Simulation summary

Cd2HgZnS4 in P3m1, #156
functional: TPSS
hole mass (harmonic mean over directions): 0.311 m_e

BiBa2NbO6 in P4/mmm, #123
functional: MACE-MPA-0 (machine-learned potential)
bulk modulus: 106 GPa